First-principles data

- C15 CaPt$_2$: r2SCAN theoretical density 12.78 g/cm^3, energy relative to competing phases -99 meV atom⁻¹, cohesion energy 5.50 eV atom⁻¹, N(E$_F$) 0.68 per eV per atom
- YAlN$_2$ (Pna2$_1$): r2SCAN theoretical density 4.36 g/cm^3, energy relative to competing phases 183 meV atom⁻¹, cohesion energy 5.93 eV atom⁻¹
- PrTa$_3$O$_9$ (P2$_1$/m): r2SCAN theoretical density 8.73 g/cm^3, energy relative to competing phases -3 meV atom⁻¹
- ZnAl$_2$GeN$_4$ (I-42m): r2SCAN theoretical density 4.74 g/cm^3, energy relative to competing phases 9 meV atom⁻¹, cohesion energy 4.94 eV atom⁻¹
- AgAl3As2Te2 (Pm): r²SCAN+rVV10 theoretical density 4.71 g/cm^3, energy relative to competing phases 73 meV atom⁻¹, cohesion energy 3.61 eV atom⁻¹
- Mg$_3$CdS$_4$ (I-42m): r²SCAN+rVV10 theoretical density 2.82 g/cm^3, energy relative to competing phases 43 meV atom⁻¹, cohesion energy 3.81 eV atom⁻¹
- Sn$_4$P$_3$ (R-3m): r²SCAN+rVV10 theoretical density 5.87 g/cm^3, energy relative to competing phases 7 meV atom⁻¹, cohesion energy 3.55 eV atom⁻¹, N(E$_F$) 0.23 per eV per atom; vs experiment: density = 5.87 g/cm³ (As3Sn4 type, X-ray diffraction)
- TaNbSe (P4/nmm): vdW-DF-cx theoretical density 10.65 g/cm^3, energy relative to competing phases -6 meV atom⁻¹, N(E$_F$) 0.54 per eV per atom
- Y3Ni6Zn5 (Immm): r2SCAN theoretical density 7.24 g/cm^3, energy relative to competing phases 29 meV atom⁻¹, cohesion energy 3.79 eV atom⁻¹, N(E$_F$) 0.62 per eV per atom
- Ca$_2$Pt$_2$Al (C2/c): r2SCAN theoretical density 7.77 g/cm^3, energy relative to competing phases -55 meV atom⁻¹, cohesion energy 4.91 eV atom⁻¹, N(E$_F$) 0.33 per eV per atom
- rock-salt TiC (Fm-3m): PBEsol theoretical density 5.03 g/cm^3, N(E$_F$) 0.14 per eV per atom; vs experiment: density = 4.9 g/cm³ (cubic)
- SrScPt (P4/nmm): r2SCAN theoretical density 6.69 g/cm^3, energy relative to competing phases 5 meV atom⁻¹, cohesion energy 4.73 eV atom⁻¹, N(E$_F$) 0.98 per eV per atom